rhombohedral GaAu2Sr [R-3m]
functional: r²SCAN
real permittivity ε′ at 633 nm: -7.6
imaginary part of the dielectric constant at a wavelength of 633 nm: 7.5

tetragonal Ga4Cu3IrCa2 [P-4m2]
functional: r²SCAN
real permittivity ε′ at 633 nm: -15
imaginary part of the dielectric constant at a wavelength of 633 nm: 15

RbRhIrSb2 [I-4m2]
functional: r²SCAN+rVV10
real permittivity ε′ at 633 nm: 8.9
imaginary part of the dielectric constant at a wavelength of 633 nm: 15

CaPd2Al9 [I41/amd]
functional: r²SCAN
real permittivity ε′ at 633 nm: -13
imaginary part of the dielectric constant at a wavelength of 633 nm: 29

trigonal AlIn2La3 [P-3m1]
functional: r²SCAN
real permittivity ε′ at 633 nm: -1.9
imaginary part of the dielectric constant at a wavelength of 633 nm: 20

tetragonal Cu4Pd5Ti [P4/mmm]
functional: r²SCAN
real permittivity ε′ at 633 nm: -9.9
imaginary part of the dielectric constant at a wavelength of 633 nm: 25

tetragonal ZnCuTi4 [P4/mmm]
functional: r²SCAN
real permittivity ε′ at 633 nm: 2.8
imaginary part of the dielectric constant at a wavelength of 633 nm: 28

rhombohedral Ag2PtBa [R3m]
functional: r²SCAN
real permittivity ε′ at 633 nm: 0.07
imaginary part of the dielectric constant at a wavelength of 633 nm: 8.2

rock-salt titanium carbide
functional: r²SCAN
real permittivity ε′ at 633 nm: 6.2
imaginary part of the dielectric constant at a wavelength of 633 nm: 18

monoclinic MgSc5P6 [C2/m]
functional: r²SCAN
real permittivity ε′ at 633 nm: 5.5
imaginary part of the dielectric constant at a wavelength of 633 nm: 11

rhombohedral Sn2In3 [R-3m]
functional: r²SCAN
real permittivity ε′ at 633 nm: -42
imaginary part of the dielectric constant at a wavelength of 633 nm: 21

MgPd3Zn2 [P4/mmm]
functional: r²SCAN
real permittivity ε′ at 633 nm: -7.6
imaginary part of the dielectric constant at a wavelength of 633 nm: 11